Crystal	Space group	Theory	Energy width ΔE of the hyperbolic window [eV]	Mean interband ε″ (800–2500 nm)
LaSc2Rh	P4/mmm	DFT (r2SCAN)	0.00	40
Ge2AsTe3	Immm	r2SCAN+rVV10	0.00	94